At the TASK on r2SCAN geometries level, MgZnO2:Hf (space group Pmc2₁) with Hf substituting 12.5% of Mg, [Hf_Mg] = 2.6×10²¹ cm⁻³ (ordered (non-random) alloy, ordered array of neutral dopants, undoped-host r2SCAN cell, site point group Cs, SOC off) (remark: not checked against measurements; the host is distorted throughout the cell) shows a mean position above Ev of the Hf d level in the conduction band of 7.50 eV, a conduction-band Hf d-level bottom (VBM set to zero) of 5.93 eV, an upper limit of the conduction-band Hf d level above the valence band maximum (VBM) of 11.56 eV, a fractional occupation of the Hf d level in the conduction band of 0.0 % and a Hf-projected weight of the Hf d resonance in the conduction band of 42 %.